DFT results

DD-PBE0 on HSE06 geometries run on wurtzite AlN, Ir-for-Al substitution (IrAl), charge 0, spin 1, about C3v symmetry, nucleus: Ir with 4 N at 2.06 to 2.07 Å, part of the defect and with the most spin (remark: transition-metal guests' couplings missed their lab check; much of the isotropic part may be the PAW potential's error; the PAW potential made test molecules' isotropic parts too large; the orbital term is left out, and may be large; the isotropic part lacks core polarization) finished: A_iso(¹⁹³Ir) = -66.8 MHz
PBEsol on HSE06 geometries run on cubic In2O3, Ir-for-In substitution (IrIn), charge +3, spin 3/2, on the In site with 6 O at a mean 2.18 Å, about S6 symmetry, nucleus: Ir with 6 O at 1.93 Å, part of the defect and with the most spin (remark: transition-metal guests' couplings missed their lab check; much of the isotropic part may be the PAW potential's error; the PAW potential made test molecules' isotropic parts too large; the orbital term is left out, and may be large; the isotropic part lacks core polarization) finished: A_iso(¹⁹³Ir) = -36.9 MHz
PBEsol on HSE06 geometries run on monoclinic O2Zr (P21/c), Ir-for-Zr substitution (IrZr), charge +2, spin 3/2, about C1 symmetry, nucleus: Ir with 6 O at 1.87 to 2.01 Å, part of the defect and with the most spin (remark: transition-metal guests' couplings missed their lab check; much of the isotropic part may be the PAW potential's error; the PAW potential made test molecules' isotropic parts too large; the orbital term is left out, and may be large; the isotropic part lacks core polarization) finished: A_iso(¹⁹³Ir) = -43.6 MHz
DFT-HSE06 run on β-N4Si3, Ir in an interstitial position (Ir_{i}), charge +1, spin 1, about S6 symmetry, nucleus: Ir with 6 N at 2.46 Å and 6 Si at 2.81 Å, part of the defect and with the most spin (remark: transition-metal guests' couplings missed their lab check; much of the isotropic part may be the PAW potential's error; the PAW potential made test molecules' isotropic parts too large; the orbital term is left out, and may be large; the isotropic part lacks core polarization; in a test radical the isotropic part was over 25% off the all-electron value) finished: A_iso(¹⁹³Ir) = -161 MHz